Task: estimate the DFT (r2SCAN) result for K2CN2 (No. 12).
Answer: D_calc 2.19 g/cm3, decomposition energy ΔE_d (compound minus competing phases) -161 meV atom⁻¹ and atomisation energy per atom 4.38 eV/atom

Q: What does VASP (PBEsol with hybrid band edges) give for WS2, doped with 10^19 cm⁻³ Ta, grown at 900 °C with anion share 0.6?
A: The log₁₀(p/cm⁻³) is 17.64 and the chemical-potential supersaturation is -0.799 eV.

Q: What does r2SCAN+rVV10 give for GeTe3 (No. 12)?
A: The E_form is 0.04 eV/atom.

Task: estimate the r2SCAN+rVV10 result for Cs2BiCl4F (No. 123).
Answer: net magnetic moment μ 0.00 μ_B/atom

Task: estimate the DFT (r2SCAN) result for ordered Zr0.5Ti0.5Co (No. 225).
Answer: site magnetic moment (max.) 1.47 μ_B, μ_0M_s 0.36 T, magnitude of the spin polarisation P at the Fermi energy 54 % and energy advantage of parallel spin alignment over the best alternative arrangement 22 meV per magnetic atom

Task: estimate the hybrid DFT (HSE06) result for HgCd2F6 (No. 139).
Answer: calculated direct band gap 4.07 eV

Task: estimate the VASP (PBEsol with hybrid band edges) result for ZnTe co-doped with 10^18.8 cm⁻³ P and 10^17.5 cm⁻³ S and grown at 1000 °C with an anion share of 0.1.
Answer: log₁₀(p/cm⁻³) 18.78, decimal logarithm of the compensation charge density in cm⁻³ 17.45 and chemical-potential supersaturation -0.346 eV

Q: What does r2SCAN+rVV10 give for the ZnSbO2Cl(010) surface (No. 63)?
A: The ionization energy (IE) calculated with a semilocal XC functional is 8.00 eV and the semilocal electron affinity χ = E_vac − E_C is 5.24 eV.

Q: What does DFT (r2SCAN) give for the CsLa2H2S2(0001) surface (No. 166)?
A: The surface energy σ is 0.39 J/m^2.

Task: estimate the DFT (PBE) result for RbRh2As2 (No. 139).
Answer: D_calc 6.32 g/cm3, decomposition energy ΔE_d (compound minus competing phases) -162 meV atom⁻¹, atomisation energy per atom 4.24 eV/atom and DOS at the Fermi level 0.33 per eV per atom

Q: What does our DFT code (r2SCAN) give for Si, doped with 10^20.4 cm⁻³ B, grown at 1200 °C?
A: The log₁₀(p/cm⁻³) is 20.40, the log10 dopant solubility [cm^-3] is 20.15 and the chemical-potential supersaturation is 0.135 eV.

Q: What does VASP (PBE) give for TiN electrode on a HfO2/SiO2 bilayer (2.8 nm/0.7 nm) with the oxygen plane missing 3 of its atoms, the contact plane missing 4 and the second plane containing 4 carbon?
A: The gate-source threshold voltage is 0.589 V, the log₁₀ of the gate current density J_g is -10.4 A/cm², the channel carrier density n_s is 1.23 10¹²/cm² and the effective metal work function is 4.81 eV.